When Co2AlGe [P4/mmm] is calculated with r²SCAN, the cobalt 3d density of states at the Fermi energy per eV per cobalt atom is 0.34, the aluminum 3p density of states at the Fermi energy per eV per aluminum atom is 0.14, the germanium 4s density of states at the Fermi energy per eV per germanium atom is 0.072 and the germanium 4p density of states at the Fermi energy per eV per germanium atom is 0.13.
When YTaPd2Sn2 [Pmn21] is calculated with r²SCAN, the first-neighbor distance r(Ta–Pd) is 2.56 Å, the first-neighbor distance r(Pd–Sn) is 2.64 Å and the first-neighbor distance r(Y–Pd) is 2.82 Å.
When NbNiAu [C2/m] is calculated with r²SCAN, the imaginary part of the interband dielectric function at 3 eV is 22 and the imaginary part of the interband dielectric function at 5 eV is 9.7.
We ran r²SCAN on BaRuIn3 [Pm-3m] (remark: metallic, and in good metals electrons carry most of the heat) and found that its Pugh ratio (K/G) is 2.00, its P-wave velocity VP is 3.98 km s⁻¹, its transverse elastic wave velocity vt is 2.18 km s⁻¹, its Debye velocity is 2.43 km s⁻¹, its Debye characteristic temperature is 239 K and its κ_min is 0.50 W/mK.